Compound & Symmetry & System & Theory & Result \\
\hline
CsRb₂MgBr₅ & #71 & +0.75% biaxial strain in the (100) plane & r2SCAN+D3(BJ) & static dielectric constant κ 6.3 \\
TiCo₂Pt & #123 & -2.25% biaxial strain in the (001) plane, other dimensions held & PBEsol+SOC & net spin moment 0.42 μB per atom \\